Calculated properties

The reaction Al(THF)2* + 3 F* → AlF3(THF)2(g) at the added Al atom (originally bonded to 5 F) on α-AlF3(01-12) with a single AlF3 ad-unit (surface unit cell of 1.92 nm²) was studied in rev-vdW-DF2//r2SCAN+rVV10 (remark: not checked against measurements; a state may be metastable), where its energy to desorb the etch product equals 3.15 eV.
The reaction Cu(OH)* → Cu vacancy + Cu(OH)(g) at a top Cu atom (originally bonded to 3 Cl) on (110) facet of CuCl (surface unit cell of 1.60 nm²) was studied in r2SCAN+rVV10 (remark: not checked against measurements; the whole slab distorted, so it may not be the real surface), where its energy to desorb the etch product equals 3.40 eV.
Within r2SCAN+rVV10, the reaction Hf(NMe2)4* → Hf vacancy + Hf(NMe2)4(g) at a top Hf atom (originally bonded to 6 F) on amorphous HfOF2 model (surface unit cell of 1.39 nm²) (remark: not checked against measurements; one site of one small amorphous model) is found to have an energy to desorb the etch product of 3.57 eV.
Within ωB97M-V//r2SCAN+rVV10, the reaction Sn(tfac)4* + 4 H* (on O) → Sn vacancy holding 4 H + Sn(tfac)4(g) (tfac = trifluoroacetylacetonate) at a top Sn atom (originally bonded to 5 O) on bare rutile SnO2(110) (1.29 nm² cell) (remark: not checked against measurements; a state may be metastable; crowded by its periodic images; sensitive to the slab's thickness) is found to have an energy to desorb the etch product of 4.06 eV.
The reaction Pb(NMe2)2* → Pb vacancy + Pb(NMe2)2(g) at a top Pb atom (originally bonded to 7 F) on PbF2 (β polymorph), (111) surface (surface unit cell of 1.35 nm²) was studied in ωB97M-V//r2SCAN+rVV10 (remark: not checked against measurements; may include a rearrangement of the surface; the vacancy's form may be peculiar to r2SCAN+rVV10), where its energy to desorb the etch product equals 1.82 eV.
Within rev-vdW-DF2//r2SCAN+rVV10, the reaction Hf(TMEDA)* + 4 F* → Hf vacancy + HfF4(TMEDA)(g) (TMEDA = tetramethylethylenediamine) at a top Hf atom (originally bonded to 6 F; already out on the surface, 6.3 Å from its lattice site) on HfO2(-111) (monoclinic, fluorinated surface, 18.3 F/nm²) (on a reconstructed surface, cell area 1.31 nm²) (remark: not checked against measurements; the surface has many rebuilt forms, and lower ones may exist; the surface is metastable, as it has a lower form) is found to have an energy to desorb the etch product of 2.57 eV.
The reaction Ni(acnac)* + Cl* → Ni vacancy + NiCl(acnac)(g) (acnac = 4-iminopent-2-en-2-olate) at a top Ni atom (originally bonded to 5 Cl) on (10-14) facet of NiCl2 (surface unit cell of 1.44 nm²) was studied in rev-vdW-DF2//r2SCAN+rVV10 (remark: not checked against measurements; another spin state is close in energy), where its energy to desorb the etch product equals 2.45 eV.
The reaction LaCl3(py)* + 3 H* (on O) → La vacancy holding 3 H + LaCl3(py)(g) (py = pyridine) at a top La atom (originally bonded to 6 O) on adsorbate-free hexagonal La2O3(0001) surface (surface unit cell of 1.20 nm²) was studied in RPBE//r2SCAN+rVV10 (remark: not checked against measurements; a state may be metastable), where its energy to desorb the etch product equals 0.85 eV.
Within ωB97M-V//r2SCAN+rVV10, the reaction SnBr4* → Sn vacancy + SnBr4(g) at a top Sn atom (originally bonded to 6 F) on SnF4(001) (1.65 nm² cell) (remark: not checked against measurements; a state may be metastable) is found to have an energy to desorb the etch product of 1.56 eV.
The reaction Hf(NH2)3* + Cl* → Hf vacancy + HfCl(NH2)3(g) at a top Hf atom (originally bonded to 4 O and 3 Cl) on chlorinated monoclinic HfO2(-111), with 9.2 Cl per nm² (1.31 nm² cell) was studied in RPBE//r2SCAN+rVV10 (remark: not checked against measurements; includes the strain of a crowded layer; may include a rearrangement of the surface), where its energy to desorb the etch product equals 1.39 eV.
Within r2SCAN+rVV10, the reaction YI2* + F* → Y vacancy + YFI2(g) at a top Y atom (originally bonded to 8 F) on YF3(010) (1.66 nm² cell) (remark: not checked against measurements) is found to have an energy to desorb the etch product of 6.32 eV.
The reaction Ga(NMe2)3* → Ga vacancy + Ga(NMe2)3(g) at a top Ga atom (originally bonded to 6 F) on sixfold-coordinated site on GaF3(01-12) (surface unit cell of 2.01 nm²) was studied in ωB97M-V//r2SCAN+rVV10 (remark: not checked against measurements; a state may be metastable), where its energy to desorb the etch product equals 5.23 eV.